When Fe5Pd7 [C2/m] is calculated with r2SCAN, the mass density is 10.13 g/cm3, the decomposition energy (negative if stable) is 35 meV atom⁻¹, the cohesive energy is 4.44 eV atom⁻¹ and the electronic density of states at the Fermi level N(EF) is 0.63 per eV per atom.

We ran r2SCAN+U on Cr8HfMo7F48 [R-3] and found that its mass density is 4.32 g/cm3, its decomposition energy (negative if stable) is 20 meV atom⁻¹ and its electronic density of states at the Fermi level N(EF) is 0.15 per eV per atom.

We ran r2SCAN+rVV10 on Cu2ZnGeTe3S [Cm] and found that its mass density is 5.78 g/cm3, its decomposition energy (negative if stable) is 61 meV atom⁻¹ and its cohesive energy is 3.34 eV atom⁻¹.

In the lab, Ni5Si2 (hexagonal, P321) shows a density of 7.58 g/cm³. When Ni5Si2 [Cccm] is calculated with PBEsol, the mass density is 7.69 g/cm3, the decomposition energy (negative if stable) is 54 meV atom⁻¹ and the electronic density of states at the Fermi level N(EF) is 0.52 per eV per atom.

When Sr8Bi5I [I-4] is calculated with r2SCAN+rVV10, the mass density is 5.98 g/cm3, the decomposition energy (negative if stable) is -31 meV atom⁻¹ and the cohesive energy is 3.38 eV atom⁻¹.

When SrRu2Ge2 [I4/mmm] is calculated with r2SCAN, the mass density is 7.50 g/cm3, the decomposition energy (negative if stable) is -101 meV atom⁻¹, the cohesive energy is 4.97 eV atom⁻¹ and the electronic density of states at the Fermi level N(EF) is 0.36 per eV per atom.

When Ba3Ru2O9 [R-3m] is calculated with r2SCAN+U, the mass density is 6.53 g/cm3, the decomposition energy (negative if stable) is 28 meV atom⁻¹ and the electronic density of states at the Fermi level N(EF) is 0.39 per eV per atom.

We ran r2SCAN on Ce2NBr [R-3m] and found that its mass density is 7.01 g/cm3, its decomposition energy (negative if stable) is 10 meV atom⁻¹, its cohesive energy is 5.16 eV atom⁻¹ and its electronic density of states at the Fermi level N(EF) is 0.37 per eV per atom.

When SnC6P2H18Cl4 [P21/c] is calculated with r2SCAN+rVV10, the mass density is 1.91 g/cm3, the decomposition energy (negative if stable) is -6 meV atom⁻¹ and the cohesive energy is 3.78 eV atom⁻¹.

We ran r2SCAN on Cu3Au-type TiIr3 and found that its mass density is 18.17 g/cm3, its decomposition energy (negative if stable) is -106 meV atom⁻¹, its cohesive energy is 7.27 eV atom⁻¹ and its electronic density of states at the Fermi level N(EF) is 0.67 per eV per atom.

When Ru63Sn [Fmm2] is calculated with r2SCAN, the mass density is 12.39 g/cm3, the decomposition energy (negative if stable) is 16 meV atom⁻¹, the cohesive energy is 6.24 eV atom⁻¹ and the electronic density of states at the Fermi level N(EF) is 0.75 per eV per atom.

We ran r2SCAN on K2Pd2Sb [P4/nmm] and found that its mass density is 3.79 g/cm3, its decomposition energy (negative if stable) is 165 meV atom⁻¹, its cohesive energy is 2.76 eV atom⁻¹ and its electronic density of states at the Fermi level N(EF) is 0.31 per eV per atom.

When PtZn2Ga [Fm-3m] is calculated with r2SCAN, the mass density is 11.17 g/cm3, the decomposition energy (negative if stable) is 263 meV atom⁻¹, the cohesive energy is 3.07 eV atom⁻¹ and the electronic density of states at the Fermi level N(EF) is 0.30 per eV per atom.

In experiments on CsLaZnTe3 (Cmcm), the density is 5.248 g/cm³ (orthorhombic, 153 K, calculated from X-ray cell). When CsLaZnTe3 [Cmcm] is calculated with r2SCAN, the mass density is 5.01 g/cm3, the decomposition energy (negative if stable) is -5 meV atom⁻¹ and the cohesive energy is 3.52 eV atom⁻¹.

We ran r2SCAN+U+rVV10 on trirutile-type magnesium bismuthate and found that its mass density is 7.88 g/cm3 and its decomposition energy (negative if stable) is 3 meV atom⁻¹.

When Sr8Mn3N8 [C2/m] is calculated with r2SCAN, the mass density is 4.46 g/cm3, the decomposition energy (negative if stable) is 17 meV atom⁻¹, the cohesive energy is 4.13 eV atom⁻¹ and the electronic density of states at the Fermi level N(EF) is 0.24 per eV per atom.

Experiment gives Nb2GaC (P63/mmc) a density of 7.73 g/cm³ (theoretical density from lattice parameters). We ran r2SCAN on Nb2GaC MAX phase [P63/mmc] and found that its mass density is 7.68 g/cm3, its decomposition energy (negative if stable) is -16 meV atom⁻¹, its cohesive energy is 6.42 eV atom⁻¹ and its electronic density of states at the Fermi level N(EF) is 0.43 per eV per atom.

We ran r2SCAN on Ti2Au [I4/mmm] and found that its mass density is 9.54 g/cm3, its decomposition energy (negative if stable) is 50 meV atom⁻¹, its cohesive energy is 4.63 eV atom⁻¹ and its electronic density of states at the Fermi level N(EF) is 0.36 per eV per atom.

When MgGa2SnN4 [I-42m] is calculated with r2SCAN+rVV10, the mass density is 5.63 g/cm3, the decomposition energy (negative if stable) is 44 meV atom⁻¹ and the cohesive energy is 4.41 eV atom⁻¹.

We ran r2SCAN on FeRh36Sn23 [R3] and found that its mass density is 10.17 g/cm3, its decomposition energy (negative if stable) is 87 meV atom⁻¹, its cohesive energy is 4.92 eV atom⁻¹ and its electronic density of states at the Fermi level N(EF) is 0.30 per eV per atom.

We ran r2SCANh on Ag4BeGa3(SO4)8 [P1] and found that its mass density is 4.03 g/cm3 and its decomposition energy (negative if stable) is 26 meV atom⁻¹.

We ran r2SCAN on CuAlSnSe4 [I-4] and found that its mass density is 4.95 g/cm3, its decomposition energy (negative if stable) is 4 meV atom⁻¹ and its cohesive energy is 3.59 eV atom⁻¹.

When Tl3TaTe4 [I-43m] is calculated with r2SCAN+rVV10, the mass density is 7.58 g/cm3, the decomposition energy (negative if stable) is 7 meV atom⁻¹ and the cohesive energy is 3.50 eV atom⁻¹.

When Sb8Te3 [R-3m] is calculated with r2SCAN+D4, the mass density is 6.44 g/cm3, the decomposition energy (negative if stable) is 8 meV atom⁻¹ and the electronic density of states at the Fermi level N(EF) is 0.05 per eV per atom.

When CaAlB3O7 (Cmme) is measured, the density is 3.44 g/cm³ (johachidolite, calculated from X-ray cell). When johachidolite (CaAlB3O7) is calculated with r2SCAN, the mass density is 3.45 g/cm3, the decomposition energy (negative if stable) is -5 meV atom⁻¹ and the cohesive energy is 6.63 eV atom⁻¹.

When Cu4Ag [P4/nmm] is calculated with r2SCAN, the mass density is 9.51 g/cm3, the decomposition energy (negative if stable) is 52 meV atom⁻¹, the cohesive energy is 3.64 eV atom⁻¹ and the electronic density of states at the Fermi level N(EF) is 0.28 per eV per atom.

When MnCu8 [I4/mmm] is calculated with r2SCAN+rVV10, the mass density is 8.90 g/cm3, the decomposition energy (negative if stable) is 22 meV atom⁻¹, the cohesive energy is 4.06 eV atom⁻¹ and the electronic density of states at the Fermi level N(EF) is 0.37 per eV per atom.

We ran r2SCAN on Ag6Au3Cd2 [P-1] and found that its mass density is 12.41 g/cm3, its decomposition energy (negative if stable) is 6 meV atom⁻¹, its cohesive energy is 2.80 eV atom⁻¹ and its electronic density of states at the Fermi level N(EF) is 0.26 per eV per atom.

We ran r2SCAN+rVV10 on Hg4ZnTeS4 [I-4m2] and found that its mass density is 7.22 g/cm3, its decomposition energy (negative if stable) is 64 meV atom⁻¹, its cohesive energy is 2.25 eV atom⁻¹ and its electronic density of states at the Fermi level N(EF) is 0.01 per eV per atom.

We ran r2SCAN+rVV10 on GdRuIn5 [P4/mmm] and found that its mass density is 8.68 g/cm3, its decomposition energy (negative if stable) is 1 meV atom⁻¹, its cohesive energy is 3.85 eV atom⁻¹ and its electronic density of states at the Fermi level N(EF) is 0.35 per eV per atom.

We ran r2SCAN on W2Al [I4/mcm] and found that its mass density is 14.31 g/cm3, its cohesive energy is 6.33 eV atom⁻¹ and its electronic density of states at the Fermi level N(EF) is 0.457 per eV per atom.

We ran PBEsol on YSc2Sb [Cmcm] and found that its mass density is 5.07 g/cm3, its decomposition energy (negative if stable) is 17 meV atom⁻¹ and its electronic density of states at the Fermi level N(EF) is 1.36 per eV per atom.